cubic Cu₃Al (space group Pm3̄n) was studied in r2SCAN, where its density of states at the Fermi level equals 0.29 per eV per atom.

Within r2SCAN + SOC, Ba2InAsS5 (space group Cmc21) is found to have a VB spin splitting of 7 meV, a conduction-band spin splitting of 3 meV and a CB spin-splitting coefficient α of 0.25 eV Å.